## adsorbate-free Co(0001), surface Co atom (bonded to 9 Co, and to 2 Si of the adsorbate; 0.1 Å above the adsorbate-free surface's top heavy atom) beside reacted Si2Cl6 (split into Cl3Si2 (on Co) and 3 × Cl (on Co)), coverage 1.19 per nm²
r²SCAN ΔSCF on r²SCAN+rVV10 geometries results
remark: its lab check passed, but had no case like this; other products may be lower; about the mean of a spin-split line
Co 2p3/2 binding energy shift relative to the substrate peak: -0.03 eV
Co 2p3/2 initial-state shift vs. the substrate line: -0.14 eV
relaxation contribution to the Co 2p3/2 chemical shift with respect to the substrate peak: 0.11 eV

## bare CoSi2(111), ending in a Si-Co-Si trilayer, surface Co atom (bonded to 7 Si, and to Hf of the adsorbate; 0.6 Å below the adsorbate-free surface's top heavy atom; one of 3 alike) beside intact adsorbed Hf(NEtMe)4, coverage 0.91 per nm²
PBEsol ΔSCF on r²SCAN+rVV10 geometries results
remark: its lab check passed, but had no case like this
Co 2p3/2 binding energy shift relative to the substrate peak: -0.16 eV